Computed values

| Crystal | Symmetry | System | Method | Result | measured |
|---|---|---|---|---|---|
| CaCu5-type Fe5Gd | - | - | DFT-r2SCAN | net magnetic moment μ 0.85 μB/atom | saturation moment per atom = 0.833 μB (hexagonal) |
| Nb2Si | I4/mcm | (312) surface | DFT-r2SCAN | surface energy 2.58 J m-2 | - |
| InNbO4 | C2/m, No. 12 | (110) face | DFT-r2SCAN | surface energy 0.76 J m-2 | - |
| HfO12Si4Ti | C2, No. 5 | (110) face | DFT-r2SCAN | surface energy 0.92 J m-2 | - |
| B4Th | P4/mbm, No. 127 | (111) face | DFT-r2SCAN | surface energy 2.22 J m-2 | - |
| AsHg3O5 | P2_1/c, No. 14 | - | DFT-HSE06 | calculated E_g 2.63 eV | - |
| CaPt3 | Pm-3m, No. 221 | (211) face | DFT-r2SCAN | surface energy 1.25 J m-2 | - |
| Mn13Fe2 | P-421m | - | DFT-r2SCAN | rigidity modulus 64 GPa; Young's modulus (Y) 150 GPa | - |